Calculated properties

PBE0-D3(BJ)//ωB97X-D3(BJ) run on the gas-phase dissociative ionization e⁻ + TaCl2(NMe2) → TaCl2 + NMe2⁺ + 2 e⁻ (remark: not checked against measurements; a ground state's spin is unsure; the ion is taken intact, though it has a lower isomer) finished: 0 K thermochemical limit for the reaction = 12.57 eV
B2GP-PLYP-D3(BJ)//ωB97X-D3(BJ) run on Re(OH)₃⁺ + OH⁻ channel in the electron-impact ion-pair dissociation of gas-phase Re(OH)₄ (remark: not checked against measurements; a ground state's spin is unsure) finished: 0 K thermochemical limit for the reaction = 9.20 eV